Simulation summary

binary-encounter-Bethe (BEB) theory on G0W0 levels//ωB97X-D3(BJ) run on gaseous GeCl2(NCMe), name: (acetonitrile)dichlorogermanium (remark: not checked against measurements) finished: total electron-impact ionization cross section at 10 eV = 0.135 Å², total electron-impact ionization cross section at 12 eV = 1.05 Å², total electron-impact ionization cross section at 15 eV = 3.46 Å², total electron-impact ionization cross section at 20 eV = 7.52 Å², total electron-impact ionization cross section at 30 eV = 13.0 Å², total electron-impact ionization cross section at 50 eV = 17.1 Å²
binary-encounter-Bethe (BEB) theory on Hartree-Fock orbitals with an ωB97M-V threshold run on gaseous V(SH)4, name: tetrakis(sulfanyl)vanadium (remark: not checked against measurements; its ionization threshold is unsure) finished: total electron-impact ionization cross section at 10 eV = 0.0497 Å², total electron-impact ionization cross section at 12 eV = 0.785 Å²
binary-encounter-Bethe (BEB) theory on G0W0 levels//ωB97X-D3(BJ) run on gaseous AlI2, name: aluminium diiodide (remark: not checked against measurements) finished: total electron-impact ionization cross section at 10 eV = 0.322 Å², total electron-impact ionization cross section at 12 eV = 2.05 Å², total electron-impact ionization cross section at 15 eV = 5.14 Å², total electron-impact ionization cross section at 20 eV = 8.97 Å², total electron-impact ionization cross section at 30 eV = 13.0 Å², total electron-impact ionization cross section at 50 eV = 14.8 Å²
binary-encounter-Bethe (BEB) theory on G0W0 levels//ωB97X-D3(BJ) run on gaseous MoF(OH), name: fluoro(hydroxo)molybdenum (remark: not checked against measurements) finished: total electron-impact ionization cross section at 10 eV = 0.271 Å², total electron-impact ionization cross section at 12 eV = 0.782 Å², total electron-impact ionization cross section at 15 eV = 1.78 Å², total electron-impact ionization cross section at 20 eV = 3.63 Å², total electron-impact ionization cross section at 30 eV = 6.08 Å², total electron-impact ionization cross section at 50 eV = 8.18 Å²
binary-encounter-Bethe (BEB) theory on G0W0 levels//ωB97X-D3(BJ) run on gaseous SbCl2, name: antimony dichloride (remark: not checked against measurements) finished: total electron-impact ionization cross section at 10 eV = 0.215 Å², total electron-impact ionization cross section at 12 eV = 0.627 Å², total electron-impact ionization cross section at 15 eV = 2.48 Å², total electron-impact ionization cross section at 20 eV = 5.47 Å², total electron-impact ionization cross section at 30 eV = 9.12 Å², total electron-impact ionization cross section at 50 eV = 11.5 Å²
binary-encounter-Bethe (BEB) theory on G0W0 levels//ωB97X-D3(BJ) run on gaseous Se2, name: diselenium (remark: not checked against measurements) finished: total electron-impact ionization cross section at 10 eV = 0.244 Å², total electron-impact ionization cross section at 12 eV = 1.02 Å², total electron-impact ionization cross section at 15 eV = 2.78 Å², total electron-impact ionization cross section at 20 eV = 5.01 Å², total electron-impact ionization cross section at 30 eV = 7.58 Å², total electron-impact ionization cross section at 50 eV = 8.95 Å²
binary-encounter-Bethe (BEB) theory on G0W0 levels//ωB97X-D3(BJ) run on gaseous As(OMe)2, name: dimethoxoarsenic (remark: not checked against measurements) finished: total electron-impact ionization cross section at 10 eV = 0.250 Å², total electron-impact ionization cross section at 12 eV = 0.711 Å², total electron-impact ionization cross section at 15 eV = 1.98 Å², total electron-impact ionization cross section at 20 eV = 4.73 Å², total electron-impact ionization cross section at 30 eV = 8.90 Å², total electron-impact ionization cross section at 50 eV = 12.5 Å²
binary-encounter-Bethe (BEB) theory on Hartree-Fock orbitals with an ωB97M-V threshold run on gaseous NiF(dmamp), name: (1-dimethylamino-2-methyl-2-propoxo)fluoronickel (remark: not checked against measurements; its ionization threshold is unsure) finished: total electron-impact ionization cross section at 10 eV = 0.0542 Å², total electron-impact ionization cross section at 12 eV = 0.292 Å², total electron-impact ionization cross section at 15 eV = 1.33 Å²
binary-encounter-Bethe (BEB) theory on G0W0 levels//ωB97X-D3(BJ) run on gaseous PMe2(SiMe3), name: dimethyl(trimethylsilyl)phosphine (remark: not checked against measurements) finished: total electron-impact ionization cross section at 10 eV = 0.502 Å², total electron-impact ionization cross section at 12 eV = 1.56 Å², total electron-impact ionization cross section at 15 eV = 4.11 Å², total electron-impact ionization cross section at 20 eV = 9.99 Å², total electron-impact ionization cross section at 30 eV = 17.9 Å², total electron-impact ionization cross section at 50 eV = 23.4 Å²
binary-encounter-Bethe (BEB) theory on G0W0 levels//ωB97X-D3(BJ) run on gaseous AsH(iPr), name: hydrido(isopropyl)arsenic (remark: not checked against measurements) finished: total electron-impact ionization cross section at 10 eV = 0.267 Å², total electron-impact ionization cross section at 12 eV = 0.955 Å², total electron-impact ionization cross section at 15 eV = 2.59 Å², total electron-impact ionization cross section at 20 eV = 5.78 Å², total electron-impact ionization cross section at 30 eV = 10.2 Å², total electron-impact ionization cross section at 50 eV = 13.3 Å²
binary-encounter-Bethe (BEB) theory on G0W0 levels//ωB97X-D3(BJ) run on gaseous AlH2(nBu), name: butyldihydridoaluminium (remark: not checked against measurements) finished: total electron-impact ionization cross section at 10 eV = 0.0220 Å², total electron-impact ionization cross section at 12 eV = 0.536 Å², total electron-impact ionization cross section at 15 eV = 2.42 Å², total electron-impact ionization cross section at 20 eV = 6.27 Å², total electron-impact ionization cross section at 30 eV = 11.5 Å², total electron-impact ionization cross section at 50 eV = 15.3 Å²
binary-encounter-Bethe (BEB) theory on G0W0 levels//ωB97X-D3(BJ) run on gaseous SiF3(NiPr2), name: (diisopropylamino)trifluorosilane (remark: not checked against measurements) finished: total electron-impact ionization cross section at 10 eV = 0.0812 Å², total electron-impact ionization cross section at 12 eV = 0.331 Å², total electron-impact ionization cross section at 15 eV = 1.74 Å², total electron-impact ionization cross section at 20 eV = 6.44 Å², total electron-impact ionization cross section at 30 eV = 14.5 Å², total electron-impact ionization cross section at 50 eV = 21.8 Å²